Simulation summary

| compound | symmetry | case | functional | remark | highest phonon wavenumber at q = 0 (without LO–TO splitting) [cm⁻¹] | experiment |
|---|---|---|---|---|---|---|
| ScZrTaO6 | P4_2nm, No. 102 | +2.4% (001) biaxial strain | HSE06 hybrid DFT | without LO-TO splitting | 806 | - |
| K4H4TeSSe2 | Cm | - | PET-OMat-S+D3(BJ) (machine-learned potential) | without LO-TO splitting | 2570 | - |
| CaZn4 | I4/mmm, No. 139 | - | DFT (PBEsol) | without LO-TO splitting | 207 | - |
| Sn2PbSi | C2, No. 5 | same cell size and shape as Sn2GeSi | DFT (PBEsol) | without LO-TO splitting | 495 | - |
| ordered Si0.5Sn0.5 | P6_3mc, No. 186 | under biaxial strain of -1.5% in the (0001) plane, other dimensions fixed | DFT-LDA | without LO-TO splitting | 370 | - |
| Nb5Mo3 | P4/mmm, No. 123 | 6 GPa | r2SCAN meta-GGA | without LO-TO splitting | 262 | - |
| BiSbSe3 | Pmn2_1, No. 31 | - | SevenNet-0+D3(BJ) (machine-learned potential) | without LO-TO splitting | 186 | - |
| trigonal Se | P3121 | - | rev-vdW-DF2 | without LO-TO splitting | 197 | highest zone-centre phonon = 237 cm⁻¹ (trigonal, A1 Raman) |
| MnAuGa | P6_3/mmc, No. 194 | - | r2SCAN meta-GGA | without LO-TO splitting | 209 | - |
| Ca2YS3 | P-3m1, No. 164 | uniaxial strain ε = -3% along [0001] | HSE06 hybrid DFT | without LO-TO splitting | 314 | - |
| Ag2Al7 | P-31m, No. 162 | - | PET-OMat-S (machine-learned potential) | without LO-TO splitting | 285 | - |
| K3RbBeAs2 | R3m | - | r2SCAN+D3(BJ)-ATM | without LO-TO splitting | 795 | - |
| rubidium cadmium trichloride (RbCdCl3) | P6_3/mmc, No. 194 | -1.5% (10-10) biaxial strain | DFT (PBEsol) | without LO-TO splitting | 261 | - |
| MoN2F4 | P-1, No. 2 | +1.6% axial strain along [100] at fixed cross-section | rVV10 | without LO-TO splitting | 2319 | - |
| Mg4SSeTe2 | Cm | - | HSE06 hybrid DFT | without LO-TO splitting | 336 | - |
| CaPbCl4 | P4/mmm, No. 123 | - | r2SCAN meta-GGA | without LO-TO splitting | 221 | - |
| Hf3TiCN3 | Pm-3m, No. 221 | - | HSE06 hybrid DFT | without LO-TO splitting | 622 | - |
| Mg2ZnCdTi2O8 | Imm2, No. 44 | - | r2SCAN meta-GGA | without LO-TO splitting | 734 | - |
| Sr4GeSI2 | P2/m, No. 10 | - | optB88-vdW | without LO-TO splitting | 191 | - |
| YScZn2Ga2 | P-3m1, No. 164 | - | DFT (PBEsol) | without LO-TO splitting | 239 | - |
| In4GaP5 | I-4 | - | HSE06 hybrid DFT | without LO-TO splitting | 357 | - |
| half-Heusler TiIrSb | - | 2 GPa | vdW-DF-cx | without LO-TO splitting | 235 | - |
| Sc2MgSi2 | P4/mbm, No. 127 | - | DFT (PBEsol) | without LO-TO splitting | 443 | - |
| BaTiN2 | I-42d | - | DFT (PBEsol) | without LO-TO splitting | 842 | - |